| compound | symmetry | case | theory | result |
|---|---|---|---|---|
| Sb₁₀Se₃ | R-3m, no. 166 | - | HSE06+D3 | density 6.79 g/cm³; energy above competing phases 21 meV/atom |
| TlHf₃C₂ | P6₃/mmc, no. 194 | - | r2SCAN+rVV10 | density 13.35 g/cm³; energy above competing phases -10 meV/atom; cohesive energy 7.21 eV/atom; states at Fermi level 0.23 per eV per atom |
| ZnIrSr₂ | Amm2, no. 38 | - | r2SCAN+rVV10 | density 6.58 g/cm³; energy above competing phases 42 meV/atom; cohesive energy 3.55 eV/atom; states at Fermi level 0.44 per eV per atom |
| RhHg₃Ag₈Ge₄Te₈S₈ | P1, no. 1 | - | r²SCAN | density 6.11 g/cm³; energy above competing phases 98 meV/atom; cohesive energy 2.89 eV/atom; states at Fermi level 0.14 per eV per atom |
| CuPd₆Te | C2/m, no. 12 | - | r²SCAN | density 11.21 g/cm³; energy above competing phases 31 meV/atom; cohesive energy 4.00 eV/atom; states at Fermi level 0.42 per eV per atom |
| Mg3WO6 | R3 | - | r²SCAN | density 5.58 g/cm³; cohesive energy 5.78 eV/atom |
| In2TeS2 | I41md | - | r2SCAN+rVV10 | density 4.52 g/cm³; energy above competing phases 36 meV/atom; cohesive energy 3.39 eV/atom |
| Hf₃Se | Cmcm, no. 63 | - | r2SCAN+rVV10 | density 12.90 g/cm³; energy above competing phases 52 meV/atom; cohesive energy 6.36 eV/atom; states at Fermi level 0.54 per eV per atom |
| Ca₉Sr₂₃O₃₂ | P4/mmm, no. 123 | - | r2SCAN0 | density 4.65 g/cm³ |
| Cd2Sn2BiP3 | C2 | - | r2SCAN+rVV10 | density 5.72 g/cm³; energy above competing phases 57 meV/atom; cohesive energy 2.91 eV/atom |
| ThCr2Si2-type Rh₂BaAs₂ | - | - | r²SCAN | density 7.65 g/cm³; energy above competing phases -102 meV/atom; cohesive energy 4.67 eV/atom; states at Fermi level 0.65 per eV per atom |
| GaMgY | P-62m, no. 189 | - | r²SCAN | density 4.51 g/cm³; energy above competing phases -52 meV/atom; cohesive energy 3.48 eV/atom; states at Fermi level 0.11 per eV per atom |
| GaCo₈Hf₃ | R3m, no. 160 | - | r²SCAN | density 11.25 g/cm³; energy above competing phases 58 meV/atom; cohesive energy 5.23 eV/atom; states at Fermi level 0.87 per eV per atom |
| Ca2Ir2Ga | Immm | - | r²SCAN | density 8.70 g/cm³; energy above competing phases -22 meV/atom; cohesive energy 4.89 eV/atom; states at Fermi level 0.34 per eV per atom |
| ScSbS₃ | R3m, no. 160 | - | optB86b-vdW | density 3.87 g/cm³; energy above competing phases 63 meV/atom |
| ordered Ga₀.₅Al₀.₅N | Pna2₁, no. 33 | - | r²SCAN | density 4.75 g/cm³; cohesive energy 5.13 eV/atom |
| Al₈Ag | I4/mmm, no. 139 | - | r²SCAN | density 3.70 g/cm³; energy above competing phases 35 meV/atom; cohesive energy 3.49 eV/atom; states at Fermi level 0.32 per eV per atom |
| YTlTe₄ | P4/nbm, no. 125 | - | r2SCAN+rVV10 | density 6.76 g/cm³; energy above competing phases 8 meV/atom; cohesive energy 3.61 eV/atom |
| CdAsP | C2 | - | r2SCAN+rVV10 | density 5.17 g/cm³; energy above competing phases 15 meV/atom; cohesive energy 2.79 eV/atom |
| Zr₈C₄O₃ | R-3m, no. 166 | - | r²SCAN | density 6.78 g/cm³; energy above competing phases 13 meV/atom; cohesive energy 7.39 eV/atom; states at Fermi level 0.31 per eV per atom |
| Ti₃₂N₃₁ | Pm-3m, no. 221 | spin-restricted | r²SCAN | density 5.38 g/cm³; cohesive energy 6.66 eV/atom; states at Fermi level 0.428 per eV per atom |
| NiSi₃P₄ | I-42m, no. 121 | - | r²SCAN | density 3.20 g/cm³; energy above competing phases -14 meV/atom; cohesive energy 4.32 eV/atom |
| Pt₂Tc | Immm, no. 71 | - | r²SCAN | density 18.29 g/cm³; energy above competing phases 27 meV/atom; cohesive energy 6.05 eV/atom; states at Fermi level 0.72 per eV per atom |
| Ru₃Sr₂O₈ | C2/m, no. 12 | - | r²SCAN | density 5.60 g/cm³; energy above competing phases 39 meV/atom; cohesive energy 5.29 eV/atom |
| Mg2PN3 | Cmc21 | - | r2SCAN+rVV10 | density 3.15 g/cm³; energy above competing phases -247 meV/atom; cohesive energy 4.77 eV/atom |
| MoBr₂Cl | Pmmn, no. 59 | - | r2SCAN+U+rVV10 | density 4.23 g/cm³; energy above competing phases 38 meV/atom |
| Al₂SrO₄ | C2, no. 5 | - | r2SCAN+rVV10 | density 3.58 g/cm³; energy above competing phases 15 meV/atom; cohesive energy 6.31 eV/atom |
| Bi₂Pd₅Li | Pmma, no. 51 | - | r²SCAN | density 11.55 g/cm³; energy above competing phases 6 meV/atom; cohesive energy 3.66 eV/atom; states at Fermi level 0.50 per eV per atom |
| Y3FeAl3Si2 | P-62m | - | r²SCAN | density 4.44 g/cm³; energy above competing phases 6 meV/atom; cohesive energy 4.78 eV/atom; states at Fermi level 0.17 per eV per atom |
| AlMo₃V₄ | P4/mmm, no. 123 | - | PBEsol | density 7.67 g/cm³; energy above competing phases 34 meV/atom; states at Fermi level 0.65 per eV per atom |
| Sn₂₄Ge₇WTe₃₂ | R3m, no. 160 | - | r2SCAN+rVV10 | density 6.39 g/cm³; energy above competing phases 66 meV/atom; cohesive energy 3.29 eV/atom; states at Fermi level 0.08 per eV per atom |
| In₃Rb₂ | I4/mmm, no. 139 | - | r²SCAN | density 4.49 g/cm³; energy above competing phases -11 meV/atom; cohesive energy 2.01 eV/atom |